1. V2MnSn2Si4 [C2]: GGA-PBEsol calculated band gap 0.00 eV
2. O1-NiO2: evGW0@r2SCAN calculated widest gap near the Fermi level 2.371 eV, calculated gap between filled and empty levels 2.371 eV
3. Co6HfZrTiSi6 [Fmm2]: DFT-LDA (remark: doubtful: it includes the strain energy of another functional's geometry) energy of mixing from Co6HfZr2Si6 and Co6HfTi2Si6 in the Fmmm structure 2.005 meV/atom
4. wurtzite-stannite MgCu2SiS4, point defect Ge_Si, site fraction 1/4: HSE (remark: doubtful: it includes the strain energy of another functional's geometry) substitution energy 1.00 eV
5. PtAgBi2O6 [R3], neutral N interstitial, 30-atom cell, from the pure elements: DFT-LDA (remark: doubtful: it includes the strain energy of another functional's geometry) defect formation energy 1.20 eV
6. Sc2TiMnSi2 [P-4m2]: GGA-PBEsol elastic constant C44 72.01 GPa, largest spin moment on one atom 1.405 μB
7. Ba3In2BiSb3 [Cm]: AM05 (remark: doubtful: it includes the strain energy of another functional's geometry) energy of mixing from Ba3In2Bi4 and Ba3In2Sb4 in the C2/m structure 0.006 meV/atom
8. palmierite-type Sr3V2O8, point defect Cu_V, site fraction 1/4: r2SCAN+rVV10 (remark: doubtful: the cell's symmetry or starting geometry may have kept it from a lower structure) substitution energy 11.48 eV
9. CuGe2P3 [Imm2]: GGA-PBEsol lowest optical phonon at the zone centre (negative if imaginary) 79.13 cm⁻¹
10. ZrTeSe4 [C2/m], two-dimensional structure, 1 layer thick: rVV10 calculated band gap 1.00 eV
11. Ca2AgZn3Sn4 [C222], Bi substituting for Sn (site 3 of 3), 1 in 12: r²SCAN substitution energy 0.17 eV
12. ZrBr2 [R-3], (10-11) face, t_film = 14.5 Å: r²SCAN surface energy -0.06 J/m2
13. K2NiF4 [I4/mmm], (001) face, t_film = 19.4 Å: r2SCAN+rVV10 (remark: not the ground state) electron affinity 1.83 eV
14. BaIrGa2 [P63/mmc], (10-10) face, t_film = 3.7 Å: HSE density of states within about 0.2 eV of the Fermi level 0.503 states/eV per atom
15. ScCu9Al2 [C2/m], point defect V_Al (q = 0), vs. pure elements, 36 atoms/cell: DFT-LDA (remark: doubtful: it includes the strain energy of another functional's geometry) defect formation energy 2.06 eV
16. HfZr6In [P-6m2], point defect In_i (q = 0), 24 atoms/cell: GGA-PBEsol density of states within about 0.4 eV of the Fermi level 1.093 states/eV per atom
17. Ti3In2, film with its surfaces parallel to the (10-11) planes, t_film ≈ 8 Å, surface ∥ parent {411}_cubic, outermost In → Al: PBEsol+DMFT largest lasting moment of a d shell in the paramagnet 0.700 μB, largest instantaneous moment of a d shell 1.774 μB, mass enhancement of the quasiparticles 1.488
18. CN [Pnnm], point defect As_C, site fraction 1/16: LAK (remark: doubtful: it includes the strain energy of another functional's geometry) substitution energy 7.43 eV
19. Ga2AlN2P [Imm2], (100) surface, 8.5 Å film: HISS calculated smallest direct gap 3.135 eV
20. PtAg5 [P4/mmm]: r²SCAN lattice constant a 2.856 Å, lattice constant c 12.38 Å
21. YZrMo4 [F-43m]: vdW-DF-cx density of states within about 0.4 eV of the Fermi level 0.908 states/eV per atom
22. ScFe6Ge6 [P6/mmm], (10-11) surface, 3.8 Å film: PBEsol+DMFT (remark: not the ground state) largest lasting moment of a d shell in the paramagnet 2.093 μB, largest instantaneous moment of a d shell 2.501 μB
23. Mn2Co4PbSb [P4/mmm]: PBEsol+DMFT calculated band gap 0.00 eV
24. Mn2Pt9Sn [P4/mmm]: r²SCAN lattice constant a 3.955 Å, lattice constant c 11.83 Å
25. NiTl2OsO6 [Fm-3m], neutral Tl vacancy, 40-atom cell: GGA-PBEsol (remark: not the ground state; doubtful: the moment doesn't fit the electron count, so bands are partly filled on this k-mesh) net spin moment of the cell 8.407 μB, largest spin moment on one atom 1.623 μB
26. CuTeSeCl [P21/c]: DFT-LDA (remark: doubtful) mean electron mass 0.51 m_e
27. PtSe [Fm-3m]: GFN1-xTB (tight binding) volume 18.7 Å³/atom
28. Ag2WSe4, two-dimensional structure: N12-SX calculated widest gap near the Fermi level 1.929 eV, calculated gap between filled and empty levels 1.929 eV
29. KSrBr3 [Cmcm], (100) face, t_film = 8.8 Å: HISS+SOC calculated band gap 5.09 eV
30. MgY4Ga3 [P4/mmm], point defect Zn_Mg, site fraction 1/4: DFT-LDA density of states within about 0.4 eV of the Fermi level 0.584 states/eV per atom
31. In4GaAs4Sb [Cm]: HSE calculated gap between filled and empty levels 0.180 eV
32. Nb2WRuO8 [Cmmm]: r2SCAN+rVV10 volume 11.3 Å³/atom